Simulation summary

Formula  Symmetry  Case  Theory  Result
Ca3YO4 (calcium yttrium oxide)  I4/mmm  -  DFT-PBEsol  density 4.23 g/cm³; energy above competing phases 35 meV/atom; states at Fermi level 0.18 per eV per atom
Sn8O15F  Pmm2  no spin  DFT-r2SCAN  density 6.71 g/cm³; cohesive energy 4.71 eV/atom; states at Fermi level 0.043 per eV per atom
Ti3Mn3GaGe2 (titanium manganese gallium germanide)  P-62m  -  DFT-r2SCAN  density 6.33 g/cm³; cohesive energy 4.35 eV/atom; states at Fermi level 0.40 per eV per atom
ZnFeO2 (zinc iron oxide)  P-4m2  -  r2SCAN+U  density 5.25 g/cm³; energy above competing phases 49 meV/atom